Computed values

1. (111) surface of silicon with one Cl atop every top-layer Si atom, etch step (*Si)3SiCl + H2O(g) + H2O(g) → (*Si)3Si(OH) + HCl(g) + H2O(g) (H2O replacing Cl, with a second H2O as the proton's relay), 1.15 nm² cell: transition-state theory on ωB97M-V//r²SCAN+rVV10 with a CCSD(T) cluster correction (remark: r2SCAN+rVV10 missed its lab check on barriers) log10 of the rate constant of crossing the barrier in s⁻¹ (from the adsorbed state, 25 °C) -6.6, log10 of the rate constant of crossing the barrier in s⁻¹ (from the adsorbed state, 250 °C) 0.5, log10 of the rate constant of crossing the barrier in s⁻¹ (from the adsorbed state, 600 °C) 4.2
2. reaction of H2O2 with Hf(OH)3–OHf(OH)3 (model compound for HfO2) in water that cleaves the Hf–O linkage but not the reagent's O–O bond, 3 further explicit waters, etchant at 1 mol/L, a path on which the metal first binds the new group: ωB97M-V/C-PCM//B3LYP-D4 (remark: this method missed its lab check; includes the metal's uptake of water; the metal may hold too few waters; forms with a further bridge, which can be much lower, were left out) Gibbs energy of the reactant complex relative to the separated reactants (25 °C) -79.1 kJ/mol, Gibbs energy of the first transition state relative to the separated reactants (Hf-O forms, 25 °C) -69.6 kJ/mol, Gibbs energy of the first intermediate relative to the separated reactants (with the bond whole and a new group other than water on the metal, 25 °C) -117.4 kJ/mol, Gibbs energy of the second transition state relative to the separated reactants (H transfer, 25 °C) -109.2 kJ/mol, Gibbs energy of the second intermediate relative to the separated reactants (with the bond whole and a new group other than water on the metal, 25 °C) -126.2 kJ/mol, Gibbs energy of the third transition state relative to the separated reactants (Hf-O forms and 2 H transfers, 25 °C) -98.2 kJ/mol
3. P21/c monoclinic phase of ZrO2 with Ba dopants on 6.25% of cation sites and W co-dopants on 6.25%, stress-free, one quasi-random Zr28Ba2W2O64 cell: PBEsol mean static permittivity (at fixed strain) 25.0, lowest principal static permittivity (at fixed strain) 20.7, middle principal static permittivity (at fixed strain) 26.3, highest principal static permittivity (at fixed strain) 28.0
4. an isolated pair of neutral B and Mg atoms, lowest electronic state found, relative to the separate atoms: scalar-relativistic CCSD(T) (remark: not checked against measurements) interaction energy (2.2 Å apart) -0.285 eV